Calculated properties

| compound | case | theory | remark | lower bound on log10(r_uptake on Ru(0001) / r_uptake on SiOCH) at 150 °C | lower bound on log10(r_uptake on Ru(0001) / r_uptake on SiOCH) at 250 °C | upper bound for the uptake rate on Ru(0001) relative to that on SiOCH, as log10, at 150 °C | upper bound for the uptake rate on Ru(0001) relative to that on SiOCH, as log10, at 250 °C |
|---|---|---|---|---|---|---|---|
| bare Ru(0001) vs. methylated a-SiO2 as a SiOCH model (2.8 nm⁻² Si-CH3, 1.4 nm⁻² OH) | initial uptake of tricarbonyl(1,3-cyclohexadiene)ruthenium after the inhibitor butylphosphonic acid (100 Pa; a layer with a one-molecule gap in each cell wherever it stays, which leaves SiOCH with none), p_precursor = 10 Pa | transition-state theory on r²SCAN+rVV10 (no better than guessing on published processes) | this method missed its lab check on sticking probabilities; first steps on ideal surfaces, not a film's selectivity; one patch of a glass that a learned potential made; the limits are for a further step that takes 1 s or no time; the slab may have a lower form; this approach missed its lab check on selectivity; uptake on Ru(0001) is rough | -13.7 | -11.4 | -12.7 | -9.3 |